First-principles data

At the RPBE level, the Hf vacancy defect on the FeB-type HfSi(001) surface terminated by both Hf and Si atoms (bulk-truncated surface, most stable termination) (remark: the same calculation in r2SCAN missed its lab check on pure metals' adatoms; this ideal face wouldn't be stable in equilibrium) shows a migration barrier (along [010]) of 1.71 eV and an activation energy of diffusion, formation plus migration (along [010], stoichiometric crystal at 300 °C) of 2.31 eV. At the HSE06 hybrid DFT level, interstitial H (H_i) diffusion in zinc-blende Si0.5Ge0.5 [F-43m, no. 216] (an ordered alloy, path: the lowest for long-range travel, charge +1) (remark: not checked against measurements) shows a migration barrier of 0.65 eV, a migration volume (positive if pressure raises the barrier) of -5.6 Å³, a slope of the migration barrier with tensile biaxial strain in the (001) plane (minimum over orientations) of 32 meV/%, a slope of the migration barrier with tensile biaxial strain in the (001) plane (maximum over orientations) of 41 meV/%, a slope of the migration barrier with tensile strain under uniaxial stress along [110] (minimum over orientations) of 3 meV/% and a slope of the migration barrier with tensile strain under uniaxial stress along [110] (maximum over orientations) of 28 meV/%. At the DFT (PBEsol) level, diffusion of the Al interstitial or interstitialcy in bulk diamond-cubic Si (in the +1 charge state) (remark: not checked against measurements; no finite-size charge correction; not relaxed in its magnetic state) shows a migration barrier of 1.17 eV. According to DFT (PBEsol), interstitial Cu (Cu_i) diffusion in bixbyite indium(III) oxide [Ia-3, no. 206] (path: the lowest for long-range travel, charge +1) (remark: not checked against measurements) has a migration barrier of 0.36 eV, a migration volume (positive if pressure raises the barrier) of -0.6 Å³, a slope of the migration barrier with tensile biaxial strain in the (001) plane (minimum over orientations) of -3 meV/%, a slope of the migration barrier with tensile biaxial strain in the (001) plane (maximum over orientations) of 21 meV/%, a slope of the migration barrier with tensile strain under uniaxial stress along [110] (minimum over orientations) of -19 meV/% and a slope of the migration barrier with tensile strain under uniaxial stress along [110] (maximum over orientations) of 33 meV/%.